- OH-covered amorphous SiO2 (4.1 nm⁻²), etch step (*O)Si(OH)3 + H2O(g) → *OH + Si(OH)4(g) (H2O breaking the last Si-O back bond, with a neighbouring group of the surface as the proton's relay; once the site has reacted with 1 H2O), initial d(Si–O) = 1.61, 1.62, 1.63, 1.64 Å at one Si site, 1.45 nm² supercell: r2SCAN+rVV10 (remark: one patch of a glass that a learned potential made; one site of one small amorphous model; the surface is metastable, as it has a lower form) length of the new O-H bond in the product (shorter of two) 0.96 Å, length of the new O-H bond in the product (longer of two) 0.97 Å